DFT results

Mg3Hf4TiN8 (P-4m2) | revTPSS | volume per atom: 10.9 Å³/atom
(001) LaPd2Pb surface (Pmma) | DFT (r2SCAN) | surface energy γ: 0.50 J m⁻²
(001) In3O2(OH)4F surface (P2_1) | HSE06, as a correction to r2SCAN+rVV10 | IP (HSE06): 8.71 eV | electron affinity χ of the lowest-energy surface calculated with HSE06: 5.56 eV
AlGe2AsO8 (C2/c) | r2SCAN+rVV10 | K0: 258 GPa
Sr3Fe2O6 (Cc) | r2SCAN+U | K0: 96 GPa
(114) BeCdSn2As4 surface (I-42m) | r2SCAN+rVV10 (remark: may be polar) | surface energy γ: 0.86 J m⁻²
Y17Zr20N40 (R-3m) | DFT-PBEsol | calculated density: 6.28 g cm⁻³ | ΔE vs. competing phases: 51 meV per atom | total density of states (TDOS) at EF: 0.15 per eV per atom
α-ZnSO4 | HSEsol | calculated Eg (direct): 6.39 eV | calculated density: 3.98 g cm⁻³ | ΔE vs. competing phases: -47 meV per atom; vs experiment: density = 3.8 g/cm³